gaseous PtI2⁻, doublet, anion of: platinum diiodide; ωB97X-D3(BJ); harmonic wavenumber of normal mode 1 of 4 in order of increasing frequency 26 1/cm; harmonic wavenumber of normal mode 2 of 4 in order of increasing frequency 35 1/cm; harmonic wavenumber of normal mode 3 of 4 in order of increasing frequency 152 1/cm; harmonic wavenumber of normal mode 4 of 4 in order of increasing frequency 218 1/cm
α-Si3N4 in P31c, Fe on Si's site, on the 6c site with 4 N neighbours at a mean 1.74 Å; r²SCAN with HSE06 band edges (remark: a charge may not be stable; the carriers may be the host's own; this method missed its lab check); upper limit of the stable charge-state range 2 e
bare Cu(111), ordered monolayer of the alkyne C14H26 (R-C≡CH → RCC* + ½ H2, R = dodecyl), 5.21 molecules per nm², 2 per cell; optB88-vdW on rev-vdW-DF2 geometries (remark: this kind of calculation missed its lab check; such changes were mostly too negative; noisy by about 0.05 eV); change in work function after coating (Δφ) -1.85 eV
α-quartz SiO2(0001) with 9.7 F per nm², surface O atom (bonded to 2 Si; 1.8 Å below the surface's top heavy atom; one of 7 alike); r²SCAN ΔSCF on r²SCAN+rVV10 geometries (remark: its lab check passed, but had no case like this); O 1s XPS binding energy on the vacuum scale with single-line experimental calibration 539.28 eV; O 1s chemical shift referenced to the substrate's own O 1s line 0.28 eV; O 1s BE shift from the substrate line (initial-state part only) -0.03 eV; O 1s XPS shift due to final-state effects, measured from the substrate's own peak 0.31 eV
hydroxylated alpha-phase Al2O3 (0001) with 15.3 × 10¹⁴ bridging OH groups per cm², C atom (bonded to 3 H and C; one of 3 alike) of intact adsorbed GaEt3, coverage 0.73 per nm²; r²SCAN ΔSCF on r²SCAN+rVV10 geometries (remark: not checked against measurements); C 1s core-level shift (CLS) referenced to the C atom with 3 H and one C as neighbors in an isolated GaEt3 molecule -1.47 eV; initial-state part of the C 1s shift (relative to C bonded to 3 H and C in gaseous GaEt3) -0.58 eV; final-state (screening) part of the C 1s shift (relative to C bonded to 3 H and C in gaseous GaEt3) -0.89 eV
[Mn(OH)(H2O)5]⁺ dissolved in water, octahedral, sextet; ωB97M-V/SMD//B3LYP-D4 with no outer waters; net atomic charge of manganese from intrinsic atomic orbitals 1.44 e; IAO charge per coordinated H2O (avg.) 0.07 e; partial charge on the hydroxide ligand from intrinsic atomic orbital analysis -0.80 e; maximum hydrogen IAO charge 0.430 e; net spin population (α − β) on Mn 4.79
a-InZnO (In:Zn = 1:1), O atom (bonded to 2 In and 2 Zn; 3.83 Å from the defect) at interstitial H (charge -1; as H on metal; nearest metals Zn at 1.7 Å, In at 1.8 Å, In at 3.1 Å, Zn at 3.1 Å and In at 3.3 Å); r²SCAN (remark: not checked against measurements; a learned potential made the glass; usually not the lowest form at this charge; includes a lasting rearrangement of the glass; without the cell's charged background, about 0.2 eV higher per unit of positive charge; with the core hole its sign may differ); O 1s binding energy shift in the initial-state approximation, relative to the O mean in the pristine film -0.07 eV; O 1s binding energy shift in the initial-state approximation, relative to the same atom without the defect -0.01 eV
a-In–Ga–Zn–O with cation ratio In:Ga:Zn = 2:1:1, In atom (with a share of the trapped electrons; neighbours O at 2.06, 2.08 and 2.18 Å; nearest metal In at 2.81 Å; 1.26 Å from the defect) at an O vacancy (charge 0; the missing O was bonded to 2 In and 2 Zn; nearest metals In at 1.3 Å, In at 1.8 Å, Zn at 2.3 Å, Zn at 2.7 Å and Ga at 3.5 Å); HSE06 ΔSCF on r²SCAN geometries (remark: not checked against measurements; a learned potential made the glass; includes a lasting rearrangement of the glass); In 3d core-level binding energy shift relative to the In average in the defect-free film -0.23 eV
B2H6 on the 0.5 ML threefold-O (2×1) precovered W(110) surface, coverage 0.88 per nm², intact; r²SCAN+rVV10 (remark: at best metastable, as a reacted form is lower in r2SCAN+rVV10); sum of the net atomic Bader charges over the adsorbate 0.03 e; adsorption-induced work function change -0.44 eV
pseudomorphic V/Ni(111); RPBE (remark: the same calculation in r2SCAN+rVV10 missed its lab check on wetting); per-atom energy of added monolayer 2 with the unstrained bulk metal as zero 0.13 eV; per-atom energy of added monolayer 3 with the unstrained bulk metal as zero 0.24 eV; energy per atom for the first ML to go subsurface, under the outermost substrate layer -0.59 eV
Re on Hf's site in free-standing monolayer 1T-HfSe2; rev-vdW-DF2 (remark: not checked against measurements); formation energy when neutral (from hcp Re and hcp Hf) 4.49 eV
reaction Cu(hfac)2* → Cu(hfac)* + hfac* on Al-terminated θ-CuAl2(001), hfac: hexafluoroacetylacetonate; harmonic transition-state theory on RPBE//rev-vdW-DF2 (remark: the surface itself rearranges; it probably has a faster way to split); common logarithm of the rate constant of the back reaction in s⁻¹ per site, at 300 °C and unit coverages 1.0